First-principles data

double perovskite ReCaBa<sub>2</sub>O<sub>6</sub> in Fm-3m / r²SCAN / on-site magnetic moment m_Re 0.45 μB
ZrRhIrIn in F-43m / r²SCAN / on-site magnetic moment m_Rh 0.32 μB / on-site magnetic moment m_Ir 0.18 μB
triclinic Cu<sub>2</sub>CeNaCl<sub>8</sub> in P-1 / r²SCAN+U / on-site magnetic moment m_Ce -0.05 μB / on-site magnetic moment m_Cu 0.37 μB
monoclinic AgK<sub>2</sub>RbF<sub>6</sub> in P2<sub>1</sub>/c / r²SCAN / on-site magnetic moment m_Ag 0.96 μB
tetragonal Mg<sub>4</sub>Sr<sub>5</sub>Ba in P4/mmm / r²SCAN / on-site magnetic moment m_Ba 0.07 μB
rhombohedral VBe<sub>2</sub>RbF<sub>8</sub> in R-3 / r²SCAN+U / on-site magnetic moment m_V 1.55 μB
cubic Ni<sub>3</sub>Sc in Pm-3m / r²SCAN / on-site magnetic moment m_Sc -0.09 μB / on-site magnetic moment m_Ni 0.30 μB
rhombohedral Mn<sub>3</sub>LuBa<sub>4</sub>O<sub>12</sub> in R-3m / r²SCAN+U / on-site magnetic moment m_Lu -0.05 μB
cubic CoFeTaSc in F-43m / r²SCAN / on-site magnetic moment m_Sc -0.26 μB / on-site magnetic moment m_Ta -0.38 μB / on-site magnetic moment m_Fe 1.20 μB / on-site magnetic moment m_Co 1.22 μB
Mn5Ir in Cmmm / r²SCAN / on-site magnetic moment m_Ir 0.06 μB
Ce2CoRu3 in R-3m / r²SCAN / on-site magnetic moment m_Ce -0.34 μB / on-site magnetic moment m_Co 1.81 μB / on-site magnetic moment m_Ru 0.35 μB
rhombohedral Ga<sub>4</sub>Ir<sub>2</sub>Mn in R-3m / r²SCAN / on-site magnetic moment m_Mn 3.63 μB
NiV2F12 in P-1 / r²SCAN+U+rVV10 / on-site magnetic moment m_Ni 1.75 μB
orthorhombic GaCu<sub>2</sub>EuSr<sub>2</sub>O<sub>7</sub> in Ima2 / r²SCAN+U / on-site magnetic moment m_Eu 6.03 μB
tetragonal RuRh<sub>2</sub>O<sub>6</sub> in P4<sub>2</sub>/mnm / r²SCAN / on-site magnetic moment m_Rh 0.12 μB / on-site magnetic moment m_Ru -0.26 μB
Mn2Am2O7 in Fd-3m / r²SCAN+U / on-site magnetic moment m_Mn 3.19 μB / on-site magnetic moment m_Am 5.05 μB
orthorhombic GaCo<sub>14</sub>Fe in Cmmm / r²SCAN / on-site magnetic moment m_Fe 2.97 μB / on-site magnetic moment m_Ga -0.04 μB
La2ScIn2 in C2/m / r²SCAN / on-site magnetic moment m_Sc -0.05 μB
orthorhombic CrCs<sub>2</sub>BrCl<sub>5</sub> in Fmm2 / r²SCAN+U+rVV10 / on-site magnetic moment m_Cr 2.44 μB / on-site magnetic moment m_Br -0.23 μB
trigonal Mo<sub>2</sub>GdTlO<sub>8</sub> in P-3m1 / r²SCAN / on-site magnetic moment m_Gd 6.85 μB
tetragonal SnPd<sub>4</sub>Mn<sub>3</sub> in I4/mmm / r²SCAN / on-site magnetic moment m_Sn -0.04 μB
monoclinic CrFeLa<sub>2</sub>O<sub>6</sub> in P2<sub>1</sub>/c / r²SCAN+U / on-site magnetic moment m_Fe 3.97 μB / on-site magnetic moment m_Cr -2.31 μB
tetragonal Np<sub>3</sub>Si<sub>2</sub> in P4/mbm / r²SCAN / on-site magnetic moment m_Si -0.08 μB
triclinic PuPbLi<sub>2</sub>Cl<sub>8</sub> in P-1 / r²SCAN+U / on-site magnetic moment m_Pu 3.86 μB